Crystal, Space group, Case, Functional, Remark, Result
lithium zinc nitride, -, "(110) thin film, roughly 10 angstroms thick", HSE06@PBE, -, ionization energy 4.65 eV
TaSTe, I-4m2, -, r2SCAN meta-GGA, doubtful: it includes the strain energy of another functional's geometry, energy of formation -0.76 eV/atom
BiPTa2O4Se4, Cm, -, DFT (PBEsol), doubtful, hole mass (harmonic mean over directions) 0.432 m_e
CsRbFCl, P4mm, "(110) surface, 9.5 Å film", HSE03, -, electron affinity 1.06 eV
rocksalt scandium nitride, Fm-3m, -, r2SCAN meta-GGA, -, density of states within about 0.4 eV of the Fermi level 0.016 states/eV per atom
In2AlGaO6, Cm, -, DFT (PBE), -, volume 12.5 Å³/atom
NiFe, Pmma, "(001) surface, 12.9 Å film", EAM (force field), -, surface energy 1.57 J/m2
3R-tantalum disulfide, R3m, "isolated sheet, 2-layer slab", PBE+D3(BJ), -, cleavage energy 0.57 J/m2